DFT results

We ran ωB97X-D3(BJ) on an intermediate of the gas-phase ligand exchange CoCl2 + AlI3 → CoClI + AlClI2 (quartet, with both the old and the new bonds) and found that its Al-Cl distance (bond that the reaction forms) is 2.19 Å and its Al-Cl Mayer bond order (bond that the reaction forms) is 0.86.
We ran ωB97X-D3(BJ) on the saddle point for the gas-phase GeCl2(CH3)2 + Al(CH3)3 → GeCl(CH3)3 + Al(CH3)2Cl ligand-exchange reaction (on the S = 0 spin surface) and found that its Al-Cl distance (forming bond) is 2.33 Å and its Al-Cl Mayer bond order (forming bond) is 0.55.